{"formula": "EuRa2B6O12", "sg": "No. 148", "xc": "r²SCAN", "mean Bader charge on radium atoms [e]": 1.72, "mean Bader charge on europium atoms [e]": 1.67, "mean Bader charge on boron atoms [e]": 2.41, "mean Bader charge on oxygen atoms [e]": -1.63}
{"formula": "PuKH2Br8", "sg": "No. 2", "xc": "r2SCAN+rVV10 shifted to the HSE06 gap", "589 nm refractive index along an indicatrix axis inclined at 33° to a": 1.75, "refractive index for 589 nm light polarised at an angle of 33° to the b-axis": 2.19, "n(589 nm) at 50° from c": 2.28}
{"formula": "Fr3FeH6", "sg": "Fm-3m", "xc": "r²SCAN", "magnetic moment per atom [μ_B/atom]": 0.1}
{"formula": "FeSrGe2", "sg": "No. 11", "xc": "r²SCAN", "K0 [GPa]": 62}